Computed values

formula, space group, case, method, remark, result
CuLi3O3, "P42/mnm, #136", p-type transport, r2SCAN with spin–orbit coupling, "The undoped crystal's own electrons and holes change the coefficient by 10 μV/K or more up to 10¹⁸ per cm³ at 900 K, and the second set's often at heavier doping and lower temperature too. Those values hang on the gap, and on giving electrons and holes the same relaxation time. r2SCAN usually makes a gap too narrow. HSE06 gives these bands a gap of 2.91 eV; The holes are so heavy that they may hop rather than move in bands, which the calculation assumes", Seebeck coefficient α for a doping density of 1e+18/cm³ at 300 K 798 μV/K; Seebeck coefficient α for a doping density of 1e+19/cm³ at 300 K 600 μV/K; Seebeck coefficient α for a doping density of 1e+20/cm³ at 300 K 402 μV/K; Seebeck coefficient α for a doping density of 1e+21/cm³ at 300 K 208 μV/K
O6Pb2TiZr, "Cm, #8", free carriers (electrons), HSE06 with spin–orbit coupling, -, Seebeck coefficient α for a doping density of 1e+18/cm³ at 300 K -492 μV/K; Seebeck coefficient α for a doping density of 1e+19/cm³ at 300 K -296 μV/K; Seebeck coefficient α for a doping density of 1e+20/cm³ at 300 K -123 μV/K; Seebeck coefficient α for a doping density of 1e+21/cm³ at 300 K -35 μV/K
SeS, C2, electrons, r2SCAN with spin–orbit coupling, -, Seebeck coefficient α for a doping density of 1e+18/cm³ at 300 K -527 μV/K; Seebeck coefficient α for a doping density of 1e+19/cm³ at 300 K -331 μV/K; Seebeck coefficient α for a doping density of 1e+20/cm³ at 300 K -154 μV/K; Seebeck coefficient α for a doping density of 1e+21/cm³ at 300 K -66 μV/K
Cd2SeTe2Zn, "Cmc21, #36", free carriers (electrons), r2SCAN with spin–orbit coupling, -, Seebeck coefficient α for a doping density of 1e+18/cm³ at 300 K -209 μV/K; Seebeck coefficient α for a doping density of 1e+19/cm³ at 300 K -69 μV/K
BaO4Sr, "C2/m, #12", free carriers (electrons), r2SCAN with spin–orbit coupling, -, Seebeck coefficient α for a doping density of 1e+18/cm³ at 300 K -634 μV/K; Seebeck coefficient α for a doping density of 1e+19/cm³ at 300 K -436 μV/K; Seebeck coefficient α for a doping density of 1e+20/cm³ at 300 K -246 μV/K; Seebeck coefficient α for a doping density of 1e+21/cm³ at 300 K -87 μV/K
Sb2SeTe2, "R3m, #160", p-type transport, r2SCAN with spin–orbit coupling, "The undoped crystal's own electrons and holes change the coefficient by 10 μV/K or more up to 10¹⁸ per cm³ at 300 K, up to 10¹⁹ at 600 K and up to 10²⁰ at 900 K, and the second set's often at heavier doping and lower temperature too. Those values hang on the gap, and on giving electrons and holes the same relaxation time. r2SCAN usually makes a gap too narrow. HSE06 gives these bands a gap of 0.28 eV", Seebeck coefficient α for a doping density of 1e+18/cm³ at 300 K 340 μV/K; Seebeck coefficient α for a doping density of 1e+19/cm³ at 300 K 222 μV/K; Seebeck coefficient α for a doping density of 1e+20/cm³ at 300 K 132 μV/K; Seebeck coefficient α for a doping density of 1e+21/cm³ at 300 K 33 μV/K
Ba3F2N2Sr, "Cm, #8", p-type transport, r2SCAN with spin–orbit coupling, "The undoped crystal's own electrons and holes change the coefficient by 10 μV/K or more up to 10¹⁸ per cm³ at 900 K, and the second set's often at heavier doping and lower temperature too. Those values hang on the gap, and on giving electrons and holes the same relaxation time. r2SCAN usually makes a gap too narrow. HSE06 gives these bands a gap of 2.14 eV; The holes are so heavy that they may hop rather than move in bands, which the calculation assumes", Seebeck coefficient α for a doping density of 1e+18/cm³ at 300 K 814 μV/K; Seebeck coefficient α for a doping density of 1e+19/cm³ at 300 K 616 μV/K; Seebeck coefficient α for a doping density of 1e+20/cm³ at 300 K 418 μV/K; Seebeck coefficient α for a doping density of 1e+21/cm³ at 300 K 220 μV/K
O7Y2Zr2, "Fd-3m, #227", p-type transport, r2SCAN with spin–orbit coupling, -, Seebeck coefficient α for a doping density of 1e+18/cm³ at 300 K 739 μV/K; Seebeck coefficient α for a doping density of 1e+19/cm³ at 300 K 540 μV/K; Seebeck coefficient α for a doping density of 1e+20/cm³ at 300 K 345 μV/K; Seebeck coefficient α for a doping density of 1e+21/cm³ at 300 K 164 μV/K
Bi2Sn2Te5, "P-3m1, #164", p-type transport, r2SCAN with spin–orbit coupling, "The undoped crystal's own electrons and holes change the coefficient by 10 μV/K or more up to 10¹⁹ per cm³ at 300 K, up to 10²⁰ at 600 K and up to 10²⁰ at 900 K, and the second set's often at heavier doping and lower temperature too. Those values hang on the overlap, and on giving electrons and holes the same relaxation time. r2SCAN can close a real gap. HSE06 gives these bands no gap", Seebeck coefficient α for a doping density of 1e+18/cm³ at 300 K 137 μV/K; Seebeck coefficient α for a doping density of 1e+19/cm³ at 300 K 165 μV/K; Seebeck coefficient α for a doping density of 1e+20/cm³ at 300 K 143 μV/K; Seebeck coefficient α for a doping density of 1e+21/cm³ at 300 K 40 μV/K
Sr4SeS3, P4/mmm, holes, r2SCAN with spin–orbit coupling, -, Seebeck coefficient α for a doping density of 1e+18/cm³ at 300 K 482 μV/K; Seebeck coefficient α for a doping density of 1e+19/cm³ at 300 K 289 μV/K; Seebeck coefficient α for a doping density of 1e+20/cm³ at 300 K 125 μV/K; Seebeck coefficient α for a doping density of 1e+21/cm³ at 300 K 44 μV/K
BrH2O6RbSe2Zn, "P2/c, #13", free carriers (electrons), HSE06 with spin–orbit coupling, -, Seebeck coefficient α for a doping density of 1e+18/cm³ at 300 K -509 μV/K; Seebeck coefficient α for a doping density of 1e+19/cm³ at 300 K -314 μV/K; Seebeck coefficient α for a doping density of 1e+20/cm³ at 300 K -137 μV/K; Seebeck coefficient α for a doping density of 1e+21/cm³ at 300 K -52 μV/K
Zn2HfO4, C2/m, electrons, r2SCAN with spin–orbit coupling, -, Seebeck coefficient α for a doping density of 1e+18/cm³ at 300 K -365 μV/K; Seebeck coefficient α for a doping density of 1e+19/cm³ at 300 K -179 μV/K; Seebeck coefficient α for a doping density of 1e+20/cm³ at 300 K -52 μV/K
Au7IP10, "P-31m, #162", p-type transport, HSE06 with spin–orbit coupling, -, Seebeck coefficient α for a doping density of 1e+18/cm³ at 300 K 604 μV/K; Seebeck coefficient α for a doping density of 1e+19/cm³ at 300 K 406 μV/K; Seebeck coefficient α for a doping density of 1e+20/cm³ at 300 K 213 μV/K; Seebeck coefficient α for a doping density of 1e+21/cm³ at 300 K 46 μV/K
Cu2ZnSnS4, I-4, electrons, HSE06 with spin–orbit coupling, -, Seebeck coefficient α for a doping density of 1e+18/cm³ at 300 K -277 μV/K; Seebeck coefficient α for a doping density of 1e+19/cm³ at 300 K -111 μV/K; Seebeck coefficient α for a doping density of 1e+20/cm³ at 300 K -33 μV/K
YCuSeS, P3m1, electrons, r2SCAN with spin–orbit coupling, -, Seebeck coefficient α for a doping density of 1e+18/cm³ at 300 K -668 μV/K; Seebeck coefficient α for a doping density of 1e+19/cm³ at 300 K -471 μV/K; Seebeck coefficient α for a doping density of 1e+20/cm³ at 300 K -278 μV/K; Seebeck coefficient α for a doping density of 1e+21/cm³ at 300 K -108 μV/K
tetradymite (Bi2STe2), -, free carriers (electrons), HSE06 with spin–orbit coupling, -, Seebeck coefficient α for a doping density of 1e+18/cm³ at 300 K -249 μV/K; Seebeck coefficient α for a doping density of 1e+19/cm³ at 300 K -102 μV/K; Seebeck coefficient α for a doping density of 1e+20/cm³ at 300 K -38 μV/K
monoclinic Ga2S3, -, free carriers (electrons), HSE06 with spin–orbit coupling, -, Seebeck coefficient α for a doping density of 1e+18/cm³ at 300 K -331 μV/K; Seebeck coefficient α for a doping density of 1e+19/cm³ at 300 K -150 μV/K; Seebeck coefficient α for a doping density of 1e+20/cm³ at 300 K -43 μV/K
B4Bi2CaO10, "P-1, #2", free carriers (electrons), r2SCAN with spin–orbit coupling, -, Seebeck coefficient α for a doping density of 1e+18/cm³ at 300 K -652 μV/K; Seebeck coefficient α for a doping density of 1e+19/cm³ at 300 K -454 μV/K; Seebeck coefficient α for a doping density of 1e+20/cm³ at 300 K -259 μV/K; Seebeck coefficient α for a doping density of 1e+21/cm³ at 300 K -78 μV/K
O5SiSrZr, "C2/c, #15", free carriers (electrons), r2SCAN with spin–orbit coupling, -, Seebeck coefficient α for a doping density of 1e+18/cm³ at 300 K -539 μV/K; Seebeck coefficient α for a doping density of 1e+19/cm³ at 300 K -343 μV/K; Seebeck coefficient α for a doping density of 1e+20/cm³ at 300 K -164 μV/K; Seebeck coefficient α for a doping density of 1e+21/cm³ at 300 K -63 μV/K
In2Se5, "Cc, #9", p-type transport, HSE06 with spin–orbit coupling, -, Seebeck coefficient α for a doping density of 1e+18/cm³ at 300 K 600 μV/K; Seebeck coefficient α for a doping density of 1e+19/cm³ at 300 K 403 μV/K; Seebeck coefficient α for a doping density of 1e+20/cm³ at 300 K 214 μV/K; Seebeck coefficient α for a doping density of 1e+21/cm³ at 300 K 68 μV/K
Ca2HfO6Ti, "P21/c, #14", free carriers (electrons), r2SCAN with spin–orbit coupling, -, Seebeck coefficient α for a doping density of 1e+18/cm³ at 300 K -607 μV/K; Seebeck coefficient α for a doping density of 1e+19/cm³ at 300 K -413 μV/K; Seebeck coefficient α for a doping density of 1e+20/cm³ at 300 K -248 μV/K; Seebeck coefficient α for a doping density of 1e+21/cm³ at 300 K -118 μV/K
hexagonal La2O3, "P-3m1, #164", p-type transport, r2SCAN with spin–orbit coupling, -, Seebeck coefficient α for a doping density of 1e+18/cm³ at 300 K 765 μV/K; Seebeck coefficient α for a doping density of 1e+19/cm³ at 300 K 567 μV/K; Seebeck coefficient α for a doping density of 1e+20/cm³ at 300 K 369 μV/K; Seebeck coefficient α for a doping density of 1e+21/cm³ at 300 K 174 μV/K
Be2MgP2, "P-3m1, #164", free carriers (electrons), HSE06 with spin–orbit coupling, -, Seebeck coefficient α for a doping density of 1e+18/cm³ at 300 K -404 μV/K; Seebeck coefficient α for a doping density of 1e+19/cm³ at 300 K -213 μV/K; Seebeck coefficient α for a doping density of 1e+20/cm³ at 300 K -69 μV/K
Sr3Co(CN)3, P63/m, electrons, r2SCAN with spin–orbit coupling, "The undoped crystal's own electrons and holes change the coefficient by 10 μV/K or more up to 10¹⁸ per cm³ at 900 K, and the second set's often at heavier doping and lower temperature too. Those values hang on the gap, and on giving electrons and holes the same relaxation time. r2SCAN usually makes a gap too narrow. HSE06 gives these bands a gap of 1.68 eV", Seebeck coefficient α for a doping density of 1e+18/cm³ at 300 K -485 μV/K; Seebeck coefficient α for a doping density of 1e+19/cm³ at 300 K -290 μV/K; Seebeck coefficient α for a doping density of 1e+20/cm³ at 300 K -117 μV/K; Seebeck coefficient α for a doping density of 1e+21/cm³ at 300 K -26 μV/K